Simulation summary

chalcopyrite beryllium silicon nitride | DFT (LDA) (remark: doubtful) | harmonic mean of the directional hole effective masses 0.687 m₀